First-principles data

compound	symmetry	system	functional	remark	result
4H-carborundum	P6_3mc	pair made of a B atom occupying a Si lattice site and a Be atom occupying a Si lattice site (BSi–BeSi), 4H polytype, charge 0, spin 1/2, on the hexagonal site of Si and the hexagonal site of Si, about C1 symmetry, nucleus: C with 1 Be at 1.81 Å and 3 Si at 1.86 Å, 3.07 Å from the atom with the most spin	PBEsol on HSE06 geometries	the cell is far too small for this state	carbon-13 contact hyperfine coupling 3.32 MHz; ¹³C anisotropic hyperfine parameter b (A∥ = a + 2b) 4.22 MHz; local spin population from Voronoi analysis 0.040 electrons
C	Fd-3m	As on C's site next to interstitial C, charge 0, spin 1/2, about Cs symmetry, nucleus: C with 3 C at 1.40 to 1.45 Å and 1 As at 1.81 Å, 1.4 Å from the atom with the most spin	DFT-HSE06	its atoms moved far from the named sites	carbon-13 contact hyperfine coupling -29.1 MHz; ¹³C anisotropic hyperfine parameter b (A∥ = a + 2b) -1.38 MHz; local spin population from Voronoi analysis 0.000 electrons; s contribution to the site's PAW-sphere spin magnetisation -0.004 electrons; net p-electron spin within the atom's projector augmented-wave sphere -0.018 electrons